DFT results

compound	space group	theory	E_form [eV atom⁻¹]
TiAu2In	Fm-3m	PET-OMAD-S (machine-learned potential)	-0.33
GeSi7C2	R3m, #160	PET-MAD-S 1.6 (machine-learned potential)	0.31